{"compound": "Zr6MoAg", "space_group": "I4/mmm", "method": "DFT (r2SCAN)", "electrons per atom (filled shells, Zr 4d)": 3.1, "band centre from the Fermi level (filled shells, Zr 4d) [eV]": -1.34, "electrons per atom (filled shells, Mo 4d)": 5.5, "band centre from the Fermi level (filled shells, Mo 4d) [eV]": -1.34, "electrons per atom (filled shells, Ag 4d)": 9.7, "band centre from the Fermi level (filled shells, Ag 4d) [eV]": -5.52}
{"compound": "Ca3FeAlZr2SiO12", "space_group": "I-42d", "method": "r2SCAN+U", "electrons per atom (filled shells, Fe 3d)": 5.7, "band centre from the valence band top (filled shells, Fe 3d) [eV]": -4.93, "electrons per atom (filled shells, Al 3p)": 0.7, "band centre from the valence band top (filled shells, Al 3p) [eV]": -3.24, "electrons per atom (filled shells, Zr 4d)": 1.8, "band centre from the valence band top (filled shells, Zr 4d) [eV]": -3.28}
{"compound": "TlAuCl2F2", "space_group": "C2/c", "method": "r2SCAN+rVV10", "electrons per atom (filled shells, Cl 3p)": 5.3, "band centre from the valence band top (filled shells, Cl 3p) [eV]": -2.03, "electrons per atom (filled shells, F 2p)": 5.5, "band centre from the valence band top (filled shells, F 2p) [eV]": -3.69}
{"compound": "PbMn5Br12", "space_group": "C2/m", "method": "r2SCAN+U+rVV10", "electrons per atom (filled shells, Pb 6s)": 2.0, "band centre from the valence band top (filled shells, Pb 6s) [eV]": -6.42, "electrons per atom (filled shells, Pb 6p)": 1.4, "electrons per atom (filled shells, Mn 3d)": 5.2, "band centre from the valence band top (filled shells, Mn 3d) [eV]": -3.34, "electrons per atom (filled shells, Br 4p)": 5.5}